With vdW-DF-C09, we obtain for calcium platinum boride (CaPt₃B) (space group P6̄m2) a cell volume per atom of 15.3 Å³/atom. With r²SCAN, we obtain for HgSc₄Sb₄S (space group R3m) an electron effective mass m* of 0.45 m0. Calculations on ordered In₀.₅Al₀.₅P₀.₇₅As₀.₂₅ (space group P4̄m2) (+1.5% axial strain in the [110] direction) with r²SCAN yield an E_strain of 1.240 meV/atom and a σ (uniaxial, tension positive) of 1.143 GPa. With r²SCAN, we obtain for ordered Rb₀.₅K₀.₅LiSe (space group P4mm) (remark: without LO-TO splitting) a highest Γ-point phonon frequency of 365 cm-1.